Simulation summary

Ca1 In2 N2 in R-3m, #166; r2SCAN; colour CIELAB (L*): 67; colour CIELAB (a*): -1; colour CIELAB (b*): 10; colour CIELAB (C*): 10
Na3Sr2PaS6 in C2/m; r2SCAN+rVV10; mean Bader charge (Na): 0.87 e; mean Bader charge (Sr): 1.51 e; mean Bader charge (Pa): 2.37 e; mean Bader charge (S): -1.33 e
Ta1 Zn1 in P4/mmm, #123; r2SCAN (remark: metallic, and in good metals electrons carry most of the heat); bulk over shear modulus: 2.90; longitudinal sound speed: 4.24 km/s; transverse sound speed: 2.06 km/s; mean sound speed: 2.32 km/s; Debye temperature: 274 K; minimum lattice thermal conductivity: 0.73 W/(m K)
F11 Zn1 Zr2 in C2/c, #15; r2SCAN shifted to the HSE06 gap; refractive index at long wavelengths: 1.71; electronic permittivity: 2.94; refractive index at 589 nm: 1.97; birefringence at long wavelengths: 0.305; birefringence at 589 nm: 0.676; onset of direct absorption at 1 per μm: 2.25 eV